First-principles data

[Ga(C2H3N3)(H2O)5]³⁺(aq), octahedral, singlet, ligand bound by 1 ring N, protonated at ring N; ligand, in any protonation state: 1,2,3-triazole; ωB97M-V/SMD//B3LYP-D4 with no outer waters; Wiberg bond order from Ga to the ligand's ring N: 0.46; lowest Wiberg bond order from Ga to water: 0.39; highest Wiberg bond order from Ga to water: 0.40